Simulation summary

With r2SCAN+U, we obtain for monoclinic Mn9O20Ti in C2/m, #12 a mean Bader charge (Mn) of 1.98 e, a mean Bader charge (Ti) of 2.37 e and a mean Bader charge (O) of -1.01 e.
With r2SCAN meta-GGA, we obtain for Zr2NiSb in P21/m a mean Bader charge (Zr) of 1.43 e, a mean Bader charge (Ni) of -1.48 e and a mean Bader charge (Sb) of -1.38 e.
Calculations on SrGe2As2 in P42mc with r2SCAN+rVV10 yield a mean Bader charge (Sr) of 1.48 e, a mean Bader charge (Ge) of 0.22 e and a mean Bader charge (As) of -0.96 e.
Calculations on tetragonal Ag3ClCrO4 in P4/nmm, #129 with r2SCAN meta-GGA yield a mean Bader charge (Ag) of 0.74 e, a mean Bader charge (Cr) of 2.16 e, a mean Bader charge (Cl) of -0.58 e and a mean Bader charge (O) of -0.95 e.
Calculations on tetragonal InPd12Sb3 in P4/mmm, #123 with r2SCAN meta-GGA yield a mean Bader charge (Pd) of -0.23 e, a mean Bader charge (In) of 0.81 e and a mean Bader charge (Sb) of 0.64 e.
Calculations on rhombohedral Pt3Se4 in R-3m, #166 with r2SCAN+rVV10 yield a mean Bader charge (Pt) of 0.03 e and a mean Bader charge (Se) of -0.02 e.
With r2SCAN meta-GGA, we obtain for tetragonal Co2PtY5 in I4/mcm, #140 a mean Bader charge (Y) of 1.37 e, a mean Bader charge (Co) of -1.91 e and a mean Bader charge (Pt) of -3.02 e.
With r2SCAN meta-GGA, we obtain for tetragonal Ru3Ta2Ti in P4/mmm, #123 a mean Bader charge (Ti) of 1.45 e, a mean Bader charge (Ta) of 1.19 e and a mean Bader charge (Ru) of -1.27 e.
Calculations on KSb3O4Br2 in Amm2 with r2SCAN meta-GGA yield a mean Bader charge (K) of 0.84 e, a mean Bader charge (Sb) of 1.92 e, a mean Bader charge (O) of -1.29 e and a mean Bader charge (Br) of -0.71 e.
Calculations on monoclinic Bi2Ge3S6 in C2/m, #12 with r2SCAN meta-GGA yield a mean Bader charge (Bi) of 1.33 e, a mean Bader charge (Ge) of 0.89 e and a mean Bader charge (S) of -0.89 e.
Calculations on tetragonal Au5La8Rh in I-4, #82 with r2SCAN meta-GGA yield a mean Bader charge (La) of 1.32 e, a mean Bader charge (Rh) of -1.89 e and a mean Bader charge (Au) of -1.74 e.
With r2SCAN meta-GGA, we obtain for ZrCo5P2 in Immm a mean Bader charge (Zr) of 1.77 e, a mean Bader charge (Co) of -0.08 e and a mean Bader charge (P) of -0.68 e.
Calculations on orthorhombic Au10LaZn2 in Fmmm, #69 with r2SCAN meta-GGA yield a mean Bader charge (La) of 1.81 e, a mean Bader charge (Au) of -0.30 e and a mean Bader charge (Zn) of 0.60 e.
Calculations on triclinic C3Mn2O9 in P1, #1 with r2SCAN+U yield a mean Bader charge (Mn) of 1.90 e, a mean Bader charge (C) of 2.40 e and a mean Bader charge (O) of -1.22 e.
Calculations on BaMn2(PO4)2 in R-3 with r2SCAN+U yield a mean Bader charge (Ba) of 1.71 e, a mean Bader charge (Mn) of 1.57 e, a mean Bader charge (P) of 3.85 e and a mean Bader charge (O) of -1.57 e.
Calculations on orthorhombic O6P2Pt in Pmna, #53 with r2SCAN meta-GGA yield a mean Bader charge (Pt) of 1.04 e, a mean Bader charge (P) of 3.87 e and a mean Bader charge (O) of -1.46 e.
With r2SCAN+rVV10, we obtain for orthorhombic MgSb5Sc4 in Immm, #71 a mean Bader charge (Sc) of 1.58 e, a mean Bader charge (Mg) of 1.61 e and a mean Bader charge (Sb) of -1.59 e.
With r2SCAN meta-GGA, we obtain for tetragonal BaGeRuZn2 in P4/mmm, #123 a mean Bader charge (Ba) of 1.26 e, a mean Bader charge (Ru) of -0.86 e, a mean Bader charge (Zn) of -0.03 e and a mean Bader charge (Ge) of -0.34 e.
Calculations on monoclinic AgSe5 in Cc, #9 with r2SCAN+rVV10 yield a mean Bader charge (Ag) of 0.33 e and a mean Bader charge (Se) of -0.07 e.
With r2SCAN meta-GGA, we obtain for tetragonal GeLaPt3 in I4mm, #107 a mean Bader charge (La) of 1.69 e, a mean Bader charge (Pt) of -0.73 e and a mean Bader charge (Ge) of 0.49 e.
Calculations on triclinic I10PtSc6 in P-1, #2 with r2SCAN+rVV10 yield a mean Bader charge (Pt) of -3.01 e, a mean Bader charge (Sc) of 1.65 e and a mean Bader charge (I) of -0.69 e.
With r2SCAN meta-GGA, we obtain for rhombohedral Au4LaMg2Zn in R-3m, #166 a mean Bader charge (La) of 1.69 e, a mean Bader charge (Mg) of 1.58 e, a mean Bader charge (Au) of -1.33 e and a mean Bader charge (Zn) of 0.47 e.
Calculations on hexagonal BaNi9P5 in P63/mmc, #194 with r2SCAN meta-GGA yield a mean Bader charge (Ba) of 1.33 e, a mean Bader charge (Ni) of 0.09 e and a mean Bader charge (P) of -0.43 e.
With r2SCAN meta-GGA, we obtain for tetragonal TiVZn4 in P4/mmm, #123 a mean Bader charge (Ti) of 0.98 e, a mean Bader charge (V) of 0.66 e and a mean Bader charge (Zn) of -0.41 e.